Computed values

Calculations on the (010) surface of HfVO4 (space group Pc) (14.8 Å film) with PW91 yield an electron affinity of 4.50 eV.
Calculations on the (11-20) face of rhombohedral RhF3 (rhodium trifluoride) (space group R-3c) (thickness t = 12.2 Å) with BLYP yield an electron affinity of 6.52 eV.
With rev-vdW-DF2, we obtain for a 2D sheet of orthorhombic In2Te5 (diindium pentatelluride) (space group Cmc2_1) (layer number N = 1) an electron affinity of 4.11 eV.
With HSE06, we obtain for the (001) face of cubic In2PAs (space group P2_13) (thickness t = 7.4 Å) (remark: doubtful: the cells may differ in a second way, such as a distortion that only some of them made, so their differences needn't come from the stated change) an electron affinity of 3.70 eV.